At the RPBE on r2SCAN geometries level, solute Sn atoms in OsAl [Pm3̄m] (chemical potentials bounded by the elemental phases or spontaneous vacancy formation, competing compounds not considered) (remark: the same calculation in r2SCAN missed its lab check; this route is in doubt) shows an equilibrium activation energy of diffusion by Os vacancies, from its most stable site (Os-rich) of 4.09 eV, an equilibrium activation energy of diffusion by Al vacancies, from its most stable site (Os-rich) of 5.39 eV, an equilibrium activation energy of diffusion by Os vacancies, from its most stable site (Al-rich) of 3.21 eV and an equilibrium activation energy of diffusion by Al vacancies, from its most stable site (Al-rich) of 7.41 eV.
At the PBEsol (partly with r2SCAN force constants) + T-matrix and Boltzmann transport level, W replacing Si in 4H-SiC (4H phase, 1×10²⁰ defects/cm³ on Si k sites, +1 charge state, spin moment 1 μB each, excluding scattering by free carriers, isotropic average) (remark: the same calculation in r2SCAN missed its lab check on dopants that give free carriers; the defect's scattering is probably a little low; leaves out scattering by the defect's spin or reorientation; rough, as its electronic state depends on the k-points; the force constants are rough; sensitive to a small gap between the defect's levels) shows a reduction of the lattice thermal conductivity at 300 K of 78 % and an added thermal resistivity at 300 K of 8.6 m K/kW.
According to r²SCAN, a Ga atom (bonded to 4 O; 2.42 Å from the defect) at an O vacancy with one H 2.7 Å away (charge -1; as H on metal; the missing O was bonded to 2 In and 2 Zn; the metals nearest to the vacant site are In at 1.7 Å, Zn at 1.9 Å, In at 2.0 Å, Zn at 2.7 Å and Ga at 3.6 Å) in non-crystalline In–Ga–Zn oxide with [In]:[Ga]:[Zn] = 5:1:6 (remark: such values missed their lab check; a learned potential made the glass; it may ionize in a larger cell; metals trap two of the electrons, and in HSE06 such forms are almost never as stable as charge +1) has a quadrupole coupling C_Q of ⁷¹Ga of -12.8 MHz and a field-gradient asymmetry η of 0.39.
At the PBEsol ΔSCF on r2SCAN geometries level, Al replacing In next to W replacing In in bixbyite In₂O₃ [Ia3̄] (charge +3, on the In site with 6 O at 2.13 to 2.23 Å, atom: O with 1 Al at 2.00 Å, 1 W at 2.09 Å, 2 In at 2.33 to 2.40 Å and 1 O at 2.55 Å, 2.0 Å from the defect) (remark: such values missed their lab check) shows a core-level O 1s binding-energy shift (relative to the perfect crystal) of 1.26 eV.
According to rev-vdW-DF2, the reaction Rh(CH2CHCHCH2)(Cp)* → Rh(CH2CHCCH2)(Cp)* + H* on Rh(111) precovered with 10.2 O per nm² (1.57 nm² surface supercell) has a C-H distance in the transition state (breaking bond) of 1.73 Å, a magnitude of the transition state's imaginary frequency (rigid slab) of 736 cm-1, a net Bader charge on the adsorbate in the transition state of 0.39 e and a zero-point correction to the forward barrier of -0.17 eV.
At the DD-PBE0 on HSE06 geometries level, N replacing O next to Si replacing La in hexagonal La₂O₃ [P3̄m1] (charge +1, spin 1/2, on the O site with 6 La at a mean 2.73 Å, about Cs symmetry, nucleus: Si with 4 O at 1.65 to 1.68 Å, part of the defect, 3.62 Å from the atom with the most spin) (remark: this charge is never the stable one) shows a net spin on the atom (in its Voronoi cell) of -0.001 electrons.
According to HSE, interstitial hydrogen close to the interface of o-HfO₂(100) with amorphous SiO₂ (z = 1.5 Å into a-SiO₂ (z = 0 at interface 2), nearest bonded atoms 1 O at q = +1, 1 Hf and 1 Si at q = -1) (remark: one site in one model) has a net spin moment (charge state +1) of 0.00 μB, a length of the H atom's shortest bond, to O (charge state +1) of 0.965 Å and an intrinsic atomic orbital (IAO) charge of the H atom (charge state +1) of 0.41 e.
According to HSE06 on r2SCAN geometries, an O atom (bonded to 1 Ga and 3 Zn at 1.92 to 2.26 Å) in amorphous oxide of Ga and Zn in the atomic ratio 1:5 (melt-quench model no. 6, without defects) (remark: such values missed their lab check; a learned potential made the glass) has a quadrupole coupling C_Q of ¹⁷O of 5.91 MHz.
According to PBEsol on r2SCAN+rVV10 geometries, silicon substituted on the hafnium site at the 180° domain wall on (010) in ferroelectric Pca2_1 Hf₀.₅Zr₀.₅O₂ (polar layers in register with the tetragonal pattern kept, cation planes alternating along c, -1% biaxial strain normal to the polar axis, 0 charge state, defect at non-polar parent-cell coordinates (0, 0, 0), one defect per 53 Å² wall area, wall motion without O leaving its cation tetrahedron) (remark: not checked against measurements) has a barrier for the same area of wall without the defect of 0.080 eV.
At the r²SCAN level, Mg-substituted 3C-SiC (F-43m, 1.56% of the Si sublattice, dopant concentration 7.6×10²⁰ cm⁻³) (neutral dopants in a periodic supercell, undoped r2SCAN lattice parameters, without SOC) (remark: not checked against measurements; the valence band edge is ill-defined) shows a calculated mean energy of the second-lowest minority-spin impurity band in the gap (above the valence band edge) of 0.54 eV, a calculated bottom of the second-lowest minority-spin impurity band in the gap (above the valence band edge) of 0.47 eV, a calculated top of the second-lowest minority-spin impurity band in the gap (above the valence band edge) of 0.60 eV, a filling of the second-lowest minority-spin impurity band in the gap of 3 %, a share on Mg of the second-lowest minority-spin impurity band in the gap of 5 % and a share on Mg's neighbors of the second-lowest minority-spin impurity band in the gap of 43 %.
At the HSE06 ΔSCF on r2SCAN+rVV10 geometries level, a surface Hf atom (bonded to 5 O and F, and to Cl of the adsorbate; 3.3 Å below the adsorbate-free surface's top heavy atom) beside intact adsorbed BCl3 on amorphous HfO₂ with 6.7 F atoms/nm² (coverage = 0.84/nm2) (remark: its lab check passed, but had no case like this; one small patch, and a learned potential made the glass; the surface is metastable, as it has a lower form; less sure for a transition metal in a compound) shows a core-level Hf 4f7/2 binding-energy shift (relative to the substrate's own line) of 0.87 eV.
At the HSE level, Rh replacing Ti in rutile TiO₂ [P4₂/mnm] (charge +1, spin 1, about Cs symmetry, nucleus: O with 3 Ti at 1.93 to 1.97 Å, 4.02 Å from the atom with the most spin, mean of 4 alike) shows an isotropic ¹⁷O hyperfine coupling a of -0.80 MHz, an axial ¹⁷O hyperfine coupling b (A∥ = a + 2b) of -0.89 MHz, a quadrupole coupling eQVzz/h of ¹⁷O of 1.71 MHz, a field-gradient asymmetry η of 0.88, a net spin on the atom (in its Voronoi cell) of 0.009 electrons and a net p spin on the atom (in its PAW sphere) of 0.008 electrons.
At the r2SCAN molecular dynamics level, one impact of a neutral 15 eV Ar atom on initially bare W(110) after adding 14.2 F per nm² (incident along the normal, aimed at a point 0.1 Å from the middle of the widest gap between the top atoms, on a line that passes 1.92 Å from F 1.6 Å above the top and 1.74 Å from F 1.2 Å above the top, slab at 0 K) (remark: not checked against measurements; one trajectory, not a mean) shows a number of the slab's bonds left broken (between the atoms that remain, after relaxing) of 1 and a number of new bonds in the slab (between the atoms that remain, after relaxing) of 1.
According to r2SCAN + one-dimensional multiphonon theory with HSE06 coupling, P replacing Si next to an O interstitial in quartz (SiO₂) [P3₂21] (spin state with total moment 1 μB for defect charge 0 and 0 μB for defect charge -1, metastable form of the defect at charge -1) (remark: depends on where the coupling is taken; such values missed their lab check badly, and real capture can be far faster) has a direct multiphonon capture cross-section at 300 K (electron capture at charge 0) of 2.2e-20 cm².
At the HSE level, Cr replacing Si in zinc-blende Si₀.₅Ge₀.₅ (an ordered alloy, charge -1, spin 3/2, about C3v symmetry, nucleus: Cr with 4 Ge at 2.45 to 2.46 Å, part of the defect and with the most spin) (remark: transition-metal guests' couplings missed their lab check; may be spin-contaminated; the orbital term is left out, and may be large) shows a principal ⁵³Cr hyperfine value (smallest in size) of 2.99 MHz, a principal ⁵³Cr hyperfine value (middle in size) of 14.7 MHz, a principal ⁵³Cr hyperfine value (largest in size) of 14.7 MHz and a core-polarization part of the isotropic ⁵³Cr hyperfine coupling of 65.5 MHz.
At the rev-vdW-DF2 level, RuCl₄ on Ru(0001) with 5.9 preadsorbed CH₃ per nm² (1.02 nm² surface supercell) shows a shortest bond from adsorbate Ru to surface Ru of 2.50 Å, a shortest bond from adsorbate Cl to surface Ru of 2.38 Å and a longest Ru-Cl bond length within the adsorbate of 2.65 Å.
According to PBEsol on rescaled r2SCAN geometries, a suspended (011̄2)-oriented film, 0.63 nm in thickness, of Pt₂Al₃ [P3̄m1] (at 300 K, for charge transport in the [011̄1̄] direction in a slab of 9 atomic planes) (remark: not checked against measurements) has a ballistic conductance per width of 3.23 G₀/nm, a ballistic conductance per cross-sectional area of 0.395 ×10¹⁵ S/m², a ratio to the bulk's ballistic conductance per area of 0.885 and a ratio to the bulk's conductivity (at the same constant relaxation time) of 0.407.
According to r²SCAN, an O atom (bonded to 2 In and 1 Ga; 3.22 Å from the defect) at interstitial H (charge -1; as H on metal; nearest metals Ga at 1.7 Å, Zn at 1.8 Å, Ga at 2.7 Å, Ga at 3.1 Å and In at 3.2 Å) in non-crystalline In–Ga–Zn oxide with [In]:[Ga]:[Zn] = 2:3:1 (remark: such values missed their lab check; a learned potential made the glass; usually not the lowest form at this charge) has a quadrupole coupling C_Q of ¹⁷O of 4.15 MHz and a field-gradient asymmetry η of 0.31.
At the LAK on r2SCAN geometries level, a Zn atom (bonded to 5 O; 3.58 Å from the defect) at an O vacancy holding one H (charge -1; as H on metal; the missing O was bonded to 1 In and 3 Zn; nearest metals In at 1.5 Å, Zn at 1.8 Å, Zn at 1.9 Å, Zn at 2.2 Å and In at 3.3 Å) in amorphous In-Zn oxide (In:Zn = 1:3) (remark: such values missed their lab check; a learned potential made the glass; it may ionize in a larger cell; metals trap two of the electrons, and in HSE06 such forms are almost never as stable as charge +1) shows a quadrupole coupling C_Q of ⁶⁷Zn of -12.4 MHz.
According to ωB97M-V/SMD//B3LYP-D4 with no outer waters, the aqueous conversion of [Pb(C4H3O6)(H2O)]⁻ (distorted seesaw, singlet, ligand bound by 1 alcohol O, 1 alcohol OH and 1 carboxyl O, protonated at coordinated alcohol O) to [Pb(C4H4O6)(OH)]⁻ (trigonal pyramidal, singlet, ligand bound by 2 carboxyl O, protonated at alcohol O ×2) (balanced by liquid water; ligand, in any protonation state: L-tartrate) (remark: not checked against measurements) has a standard Gibbs energy change at 25 °C of 14.1 kJ/mol.
According to GGA-PBEsol, a single In adatom on Ag(111) (remark: the same calculation in r2SCAN+rVV10 missed its lab check on metal adatoms) has an adsorption energy from the free atom (negative if bound) of -2.515 eV.
According to HSE, Cl replacing Se in α-GeSe [Pnma] (remark: a charge may not be stable; this method missed its lab check) has a transition level below conduction band (+1/-1) of 0.09 eV.
At the r²SCAN level, the Cl_Co substitution at the CSL Σ5 (310)[001] symmetric tilt boundary in CaF2-structured CoSi₂ (area per solute atom of 0.89 nm²) (remark: not checked against measurements) shows a segregation energy from a substitutional site in bulk CoSi2 (negative if bound) (most stable site) of -0.60 eV.
At the r2SCAN ΔSCF on r2SCAN+rVV10 geometries level, an O atom (in OH; bonded to H, and to Pt of the surface) of reacted acetic acid (split into C2H3O (on O and Pt) and OH (on Pt)) on Pt(111) with one fcc-bound O atom per four top-layer Pt atoms (2×2 periodicity) (coverage = 0.94/nm2) (remark: other products may be lower) shows a core-level O 1s binding energy (from the Fermi level, calibrated to one measured line) of 529.35 eV.
According to DD-RSH-CAM, Pt on Mo's site in 3R-MoS2 [R3m] (remark: spin-orbit coupling matters here, and is left out; less sure for a partly filled d or f shell; a charge may not be stable) has a transition level above valence band (-1/-2) of 1.14 eV and a transition level below conduction band (-1/-2) of 0.18 eV.
According to r²SCAN, C at an interstitial site near the interface between (0001)-oriented 4H-SiC and its Al₂O₃ overlayer (0.7 Å into the amorphous Al2O3 from interface 1, the Si face, (0001), of 4H-SiC against Al2O3, bonded to 1 C + 3 Si at charge +2, bonded to 4 Si at charge -2) (remark: one site in one model; includes a wider rearrangement of the stack; the defect moves or rebonds away from this site; not converged with the cell's size; its depth differs with its charge; the same calculation in HSE06 missed its lab check) has an effective correlation energy U (charge 0) of 0.75 eV.
At the HSE level, vanadium replacing Ga in InGaZnO₄ [P2/m] (Ga and Zn ordered in rows, charge 0, spin 1, about Cs symmetry, nucleus: Ga with 5 O at 1.87 to 2.15 Å, 3.09 Å from the atom with the most spin) (remark: the isotropic part lacks core polarization) shows an isotropic ⁶⁹Ga hyperfine coupling a of 47.5 MHz and an axial ⁶⁹Ga hyperfine coupling b (A∥ = a + 2b) of 1.19 MHz.
According to ωB97X-D3(BJ), the gas-phase ligand exchange ReF6 + Al(C2H5)3 → Re(C2H5)F5 + Al(C2H5)2F has a Re-F distance (reacting bond in the first reactant) of 1.82 Å, a Re-F Mayer bond order (reacting bond in the first reactant) of 1.07, a Hirshfeld charge on the Re in the first reactant of 0.92 e, a Al-C distance (reacting bond in the second reactant) of 1.96 Å, a Al-C Mayer bond order (reacting bond in the second reactant) of 1.03 and a Hirshfeld charge on the Al in the second reactant of 0.57 e.
According to r²SCAN, diffusion of the interstitial Cl along the Σ7 (21-30) twin boundary in WC-type TaN (remark: not checked against measurements; a path might leave an antisite behind; the defect's lowest form includes an antisite, and might come apart; some host atoms leave their sites in the lowest form) has a migration barrier in the easiest direction minus the bulk's of -1.18 eV and a migration barrier in the easiest direction minus the bulk's, plus the segregation energy of -9.84 eV.
According to harmonic transition-state theory on r2SCAN+rVV10//rev-vdW-DF2, the reaction N2H4* → 2 NH2* on Mo(110) precovered with 1.7 C6H6 per nm² (1.75 nm² cell) (remark: the same calculation in rev-vdW-DF2 missed its lab check on clean surfaces' barriers) has a log10 of the forward rate constant in s⁻¹ (200 °C) of 10.9, a log10 of the forward rate constant in s⁻¹ (300 °C) of 11.3, a log10 of the forward rate constant in s⁻¹ (400 °C) of 11.7 and a log10 of the backward rate constant in s⁻¹ (300 °C, per site at unit coverages) of -16.0.
At the r2SCAN+rVV10 level, the reaction AlCH3(g) + NH2* → NH(AlH(CH3))* (insertion in a surface bond) at a surface In atom on H/InN(0001), with the reaction site excluded from the H coverage (H adatoms at 0.75 per surface atom, one of them on an adjacent In, 1.30 nm² cell) (remark: the surface rearranged as it relaxed) shows a zero-point correction to the transition-state energy (relative to the separated reactants) of -0.08 eV and a zero-point correction to the reaction energy (from the separated reactants to the product) of -0.04 eV.
At the rev-vdW-DF2//r2SCAN+rVV10 level, the reaction N-Zr(NEtMe)3* + NH3 → N-Zr(NH2)(NEtMe)2* + HNEtMe (co-reactant's ligand exchange; following N-H* + Zr(NEtMe)4 → N-Zr(NEtMe)3* + HNEtMe; the grafted Zr is bonded to one NH and one NH2 of the surface) on β-Si3N4(0001) with 6.0 NH2 and 6.0 NH per nm² (1.50 nm² cell) (remark: r2SCAN+rVV10 missed its lab check on barriers) shows an activation barrier (from the adsorbed state) of 0.88 eV, a transition-state energy (relative to the separated reactants) of 0.26 eV and a reverse barrier (from the adsorbed products) of 0.23 eV.